First-principles data

At the transition-state theory on ωB97M-V//r²SCAN+rVV10 level, the reaction O-H* + Ru(EtCp)2 → O-Ru(EtCp)* + EtCpH (Ru(EtCp)2 = bis(ethylcyclopentadienyl)ruthenium) at a full inhibitor layer of (dimethylamino)trimethylsilane (bound by SiMe3(NMe2) + H* → SiC3H9* + C2H7N; 2.7 per nm²) on non-crystalline Al₂O₃ with 7.2 surface OH groups per square nanometer (supercell area 1.11 nm², p_gas = 10 Pa) (remark: not checked against measurements; a higher saddle may lie on the way; from a constrained structure, not a true saddle; one patch of a glass that a learned potential made; the slab has a lower form; with estimated vibrations) shows an Arrhenius activation energy of the reaction from the adsorbed state at 250 °C of 3.53 eV, a log k (base 10, k in s⁻¹) for the surface reaction from the adsorbed state at 250 °C of -22.2 and a log10 of the reaction probability at 250 °C of -33.0.
According to r2SCAN, the point defect Sb_Si in alpha-Si₃N₄ (at the 6c position, 4 × N at ⟨d⟩ = 1.74 Å) has a Q_Bader(Sb), q = +1 of 2.60 e, a Q_Bader(Sb), q = -1 of 1.71 e, a Q_Bader(Sb), q = -2 of 1.23 e and a Q_Bader(Sb), q = -3 of 0.71 e.
According to RPBE//r²SCAN+rVV10, initially bare anatase TiO2(101), after adsorbing 7.8 HCl per nm² (1.16 nm² cell) has a vacuum potential energy step change from the unmodified surface, relative to the deep-slab potential of 0.92 eV.
At the r2SCAN level, the (Hᵢ–Hᵢ) defect complex in Cu₂O (space group Pn3̄m) (charge 0, C1 symmetry, atom: the defect's H nearest to Cu, with 2 Cu as neighbours) (remark: the structure may be metastable in r2SCAN; the defect has a further local mode, which wasn't calculated) shows an angle between two H–Cu bonds at the central hydrogen atom of 102 degrees.
According to r²SCAN+rVV10, tetragonal P42/nmc ZrO₂ with Al substituting 6.25% of the cation sites and F substituting 3.12% of the anion sites (fully relaxed, single Zr₃₀Al₂O₆₂F₂ SQS) (remark: not checked against measurements) has an arithmetic mean of the Voigt and Reuss bulk moduli of 192 GPa and a shear modulus (Voigt–Reuss–Hill average) of 66 GPa.
According to scalar-relativistic Hartree-Fock, the isolated neutral Co–Hg diatomic system (ΔE = E_pair − ΣE_atom, lowest electronic state identified) (remark: not checked against measurements) has an interaction energy at a separation of 2.4 Å of 1.322 eV.
According to r2SCAN, Nb on Zr's site next to interstitial H in monoclinic ZrO2 (space group P21/c) (charge 0, C1 symmetry, local vibrational mode: the 2nd highest of 3) has a H→D isotope shift of the defect's harmonic vibrational frequency of -330.7 1/cm and a H/D wavenumber ratio in the harmonic approximation on deuteration of the defect of 1.374.
At the B2GP-PLYP-D3(BJ)//ωB97X-D3(BJ) level, the vapor-phase elimination of atomic Cl from CuCl(CO) to give Cu(CO) (remark: not checked against measurements) shows a D_0 of 5.11 eV.
According to RPBE on rescaled r²SCAN geometries, a free-standing 0.62 nm thick (111) film of Cu (space group Fm-3m) (3 atomic layers, with 9 N atoms/nm² adsorbed in an ordered layer on the top face, 300 K, current along [10-1]) (remark: not checked against measurements) has a Sharvin conductance per unit width with E_F shifted by -0.2 eV of 4.86 G₀/nm, a Sharvin conductance per unit width with E_F shifted by -0.1 eV of 5.28 G₀/nm, a Sharvin conductance per unit width with E_F shifted by +0.1 eV of 4.27 G₀/nm and a Sharvin conductance per unit width with E_F shifted by +0.2 eV of 3.83 G₀/nm.
According to r²SCAN ΔSCF, the point defect Sb_B in cubic BAs (charge 0, atom: As with 3 B at 2.03 to 2.05 Å and 1 Sb at 2.51 Å, 2.5 Å from the defect) (remark: such values missed their lab check; less sure, as charge may have moved towards the hole) has an As 3d BE shift vs. pristine crystal of -0.14 eV and a final-state term of the As 3d CLS (referenced to the defect-free bulk) of -0.35 eV.
According to DD-RSH-CAM, the point defect Agᵢ in B4 ZnO (remark: a lower state may be missing; this method missed its lab check on levels) has an emission linewidth at 300 K for electron capture by the +2 charge state of 0.56 eV.
At the rev-vdW-DF2//r²SCAN+rVV10 level, the etch step HBr(g) → Br (on 1 Ti) + H (on 1 O) (HBr splitting its H-Br bond, starting over Ti and O) on SrTiO₃(001) (tetragonal phase, TiO₂ termination, no adsorbates) (lateral cell area of 1.21 nm²) (remark: not checked against measurements) shows a ΔE from the separated reactants to the product of -1.69 eV.
At the rev-vdW-DF2//r²SCAN+rVV10 level, the reaction H* + H* → H2(g) (recombinative desorption) at neighbouring atoms of two dimers in one row (Ge-H and Ge-H) on Si₀.₇₅Ge₀.₂₅(001)-(2×1) at the Si in-plane lattice parameter (ε = −1.0%), otherwise clean (2.36 nm² slab cell) (remark: not checked against measurements; one random arrangement of the alloy) shows an energy of reaction to the separated products of 0.68 eV, a ΔE_rxn (adsorbed products, before desorption) of 0.61 eV and an energy needed to release the adsorbed product into the gas phase of 0.06 eV.
According to HSE06, LuNiGa4 (space group Cmcm) (r2SCAN structure, axes a < c < b) has a G/A (ballistic) across (001) of 0.479 ×10¹⁵ S/m², a G/A (ballistic) across (100) of 0.571 ×10¹⁵ S/m², a G/A (ballistic) across (010) of 0.344 ×10¹⁵ S/m², a G/A (ballistic) across (110) of 0.558 ×10¹⁵ S/m², a G/A (ballistic) across (101) of 0.546 ×10¹⁵ S/m² and a G/A (ballistic) across (011) of 0.457 ×10¹⁵ S/m².
At the B2GP-PLYP-D3(BJ)//ωB97X-D3(BJ) level, the gas-phase dissociative ionization e⁻ + SiF3(NEtMe) → SiF2(NEtMe)⁺ + F + 2 e⁻ (remark: not checked against measurements) shows a thermochemical threshold E_th(0 K) of 13.89 eV.
At the RPBE at r²SCAN's lattice level, the (Pt_Si–Hᵢ) defect complex in diamond cubic Si (space group Fd3̄m) (charge +1, Cs symmetry, local vibrational mode: the 2nd highest of 2, mainly a stretch of Si-H) (remark: the structure may be metastable in r2SCAN; may depend on the cell's size and k-points) shows a harmonic vibrational frequency of 864 1/cm.